clean InN(11-20), reaction Mg (adatom) + In (top layer) → Mg (top layer) + In (adatom) (incorporation of an adatom), 1.40 nm² cell by r²SCAN+rVV10 => mean length of the bonds between the magnesium adatom and neighbouring substrate atoms 2.83 Å, d_avg(Mg–host) for the bonds of top-layer Mg 2.37 Å
unpassivated clean AlN(10-10) surface, neutral Mg atom on Al's site, slab model with a 1.23 nm² lateral cell by r²SCAN+rVV10 (remark: a carrier lies partly on the slab's underside) => mean Mg–host bond length ⟨d⟩ at a site in the outermost atomic layer 2.00 Å, mean Mg–host bond distance with Mg in the 2nd atomic layer 2.03 Å, avg. Mg-host bond length (Mg in atomic layer 3) 2.04 Å, mean length of the Mg atom's bonds to the host (in the fourth atomic layer) 2.04 Å, mean bond length ⟨d(Mg–host)⟩ for Mg at a site in the 6th atomic layer 2.03 Å
GaN(000-1)-(2×2)-Ga_ad, clean surface, neutral Mg atom on Ga's site, slab model with a 1.05 nm² lateral cell by r²SCAN+rVV10 (remark: the polar slab has an unscreened field) => mean length of the Mg atom's bonds to the host (in an adatom's place) 2.07 Å, mean Mg–host bond distance with Mg in the 2nd atomic layer 2.14 Å, mean length of the Mg atom's bonds to the host (in the fourth atomic layer) 2.04 Å, mean bond length ⟨d(Mg–host)⟩ for Mg at a site in the 6th atomic layer 2.04 Å